Calculated properties

crystal, symmetry, system, method, result
Rb2LiCu5Se6, "P-4m2, tetragonal", -, "r2SCAN, for the best-conducting or the mean polarisation", first plasmon energy E_p (best-conducting or mean polarisation) 2.03 eV
CsKSb, "R-3m, rhombohedral", -, DFT (r2SCAN), shear modulus of elasticity 6 GPa; Young's modulus 16 GPa
HfWRe2N6, "Amm2, orthorhombic", -, DFT (r2SCAN), density 11.91 g cm⁻³; energy above the convex hull of competing phases -113 meV per atom; E_coh 6.58 eV per atom
Os3PtCu, "P-3m1, trigonal", -, "r2SCAN, with independent particles", optical constant k of the film at 365 nm 3.94; film refractive index at 365 nm 3.16
Cd2PI, "Pna2_1, orthorhombic", -, HISS, HISS-predicted energy gap 2.45 eV; computed HISS minimum direct gap minus fundamental gap 0.00 eV
Hg4Zn3Se2S5, "C2, monoclinic", "bands: hse06, direction: fastest, kelvin: 300, field: 100, length: 50", ensemble Monte Carlo (on r2SCAN's valleys corrected by HSE06), peak drift velocity v_p of electrons 2.04 10⁷ cm/s; electric field to reach 90% of the maximum electron drift velocity 22 kV/cm; electron ⟨v⟩ over the first 50 nm travelled at F = 100 kV/cm 3.73 10⁷ cm/s; electron drift mobility in the field direction from Monte Carlo simulation 970 cm²/(V s)
CuSi2O5, "Pnnm, orthorhombic", -, DFT (r2SCAN), formation energy from the elements -2.41 eV per atom
Fe3Co2Rh3, "R-3m, rhombohedral", start: PBEsol, G0W0@PBEsol, G0W0/PBEsol hot-electron lifetime at 2 eV 1.9 fs; PBEsol+G₀W₀ inelastic mean free path (IMFP) of 2 eV electrons 1.4 nm; hole lifetime at 2 eV (G0W0 on PBEsol) 3.2 fs; hot-hole inelastic scattering length at 2 eV by G0W0 starting from PBEsol 0.6 nm; PBEsol+G₀W₀ inelastic mean free path (IMFP) of 5 eV electrons 1.2 nm; ratio of majority-spin to minority-spin electron inelastic mean free paths at 2 eV (G0W0 on PBEsol) 12.2
CdSn3GeTe4Se, "P3m1, trigonal", -, r2SCANh, computed band gap 0.82 eV
Ga3Al6Sb5As4, Imm2, -, r2SCAN+rVV10, bulk elastic modulus 65 GPa
GdLuO3, Ibca, -, DFT (r2SCAN), shear modulus of elasticity 66 GPa; Young's modulus 172 GPa
LiZrPtIn, "F-43m, cubic", "temperature: 600, bands: hse06, carriers: holes, doping: 19", "AMSET without the carriers' screening of phonons (r2SCAN's bands fitted to HSE06's, with spin-orbit coupling)", "thermoelectric power from AMSET for 10¹⁹ holes/cm³ at 600 K 591 uV/K; p-type PF_max (AMSET, 600 K) 83.7 μW/(cm K²); doping-optimised p-type AMSET power factor along the most favourable axis at 600 K 83.7 μW/(cm K²); thermoelectric power factor (PF) anisotropy ratio, best/worst axis, with hole doping optimized for the best axis (AMSET, T = 600 K) 1.0; peak p-type ZT at 600 K with an assumed lattice thermal conductivity 2.25"
Ca4ZnAl2Si3Te2, "R3m, rhombohedral", -, hybrid DFT (HSE06), magnetic moment per atom 0.00 Bohr magnetons per atom
Ir4Ge3As2Se3, "P1, triclinic", -, r2SCAN+rVV10, shear modulus of elasticity 97 GPa; Young's modulus 242 GPa
Tl2Pb2O3, "C2/c, monoclinic", temperature: 300, DFT (r2SCAN), "lattice thermal conductivity along the c axis at 300 K (BTE, r2SCAN) 1.21 W/m-K"
LiAgBeSiTe4, "I-4, tetragonal", -, r2SCAN+rVV10, shear modulus of elasticity 17 GPa; Young's modulus 46 GPa
YAl(BO3)2, "R-3, rhombohedral", -, DFT (r2SCAN), orientationally averaged coefficient of linear thermal expansion α_L at 300 K from fully quasiharmonic r²SCAN calculations 4.6 ppm/°C; percentage of the positive CTE contribution offset by negative-Grüneisen modes at 300 K (r2SCAN) 6 %; lattice heat conductivity over linear thermal expansivity (λ_lat/α) at 300 K with the r2SCAN functional 2.58 MW/m
LiCa2Pd3, "R-3m, rhombohedral", (0001) surface plane, DFT (r2SCAN), workfunction 2.67 eV
delafossite AuAlO2, "R-3m, rhombohedral", temperature: 300, Boltzmann equation in r2SCAN, "Tr(κ_L)/3 at 300 K from DFT (r2SCAN) and the Boltzmann transport equation 38.17 W/m-K; lattice contribution to the thermal conductivity along the least conducting axis at 300 K, calculated by solving the BTE with the r²SCAN functional 34.48 W/m-K; ratio of maximum to minimum directional lattice thermal conductivity at 300 K from the Boltzmann transport equation with the r2SCAN functional 1.16; average frequency-normalised phonon linewidth at 300 K (Boltzmann transport, r2SCAN) 0.79 %; r2SCAN BTE coherent share of κ_lat at 300 K 0.40 %"
NaCl, "P6_3/mmc, hexagonal", temperature: 300, "Boltzmann equation in PET-MAD, on a structure that the potential relaxed and DFT didn't", average fractional linewidth Γ/ω at T = 300 K from the phonon BTE with an ML potential 4.49 %
HgZrHSCl, "P3m1, trigonal", -, r2SCAN+rVV10, shear modulus of elasticity 18 GPa; Young's modulus 46 GPa
OF2, "Imm2, orthorhombic", -, r2SCAN+rVV10, formation energy from the elements -0.02 eV per atom
ordered In0.5Ga0.5P, "Pmn2_1, orthorhombic", -, hybrid DFT (HSE06), formation energy from the elements -0.40 eV per atom
TaAlSi, Cmcm, -, r2SCAN+D4, V/N 15.2 Å³ per atom
Sc3As2Te, "P-3m1, trigonal", spin-orbit: if heavy, "the Boltzmann equation for a metal (r2SCAN, scaled by Ziman's formula, with PBEsol's spin-orbit correction)", phonon contribution to the resistivity at 77 K from Ziman's formula with the r2SCAN functional and any spin-orbit coupling (SOC) correction 2.24 μΩ cm
BeCdSn2P4, "I-4, tetragonal", -, DFT (r2SCAN), V/N 22.6 Å³ per atom
Mg4IrPd, "I422, tetragonal", -, revTPSS, density 5.90 g cm⁻³; N(E_F) 0.37 per eV per atom
K3Pb5ThF17, "P1, triclinic", -, DFT (r2SCAN), magnetic moment per atom 0.00 Bohr magnetons per atom
tetragonal WSi2, "I4/mmm, tetragonal", -, "r2SCAN, for the best-conducting or the mean polarisation", photon energy at which the interband ε_2 reaches 1 for the best-conducting or the mean polarization 1.04 eV; first plasmon energy E_p (best-conducting or mean polarisation) 0.57 eV
CaY2ReIrH12, "R3m, rhombohedral", "gap: HSE06, wavelength: 193, period: 100, width: 30, height: 150", "Meep, on r2SCAN with the gap of HSE06", 193 nm extinction ratio as a wire-grid polarizer 39.6 dB; WGP transmittance at 193 nm 16 %
AuSe, "C2/m, monoclinic", -, r2SCAN+D4, computed direct band gap 1.03 eV
Cs7Li4TlTa4O16, "P1, triclinic", -, r2SCANh, magnetic moment per atom 0.00 Bohr magnetons per atom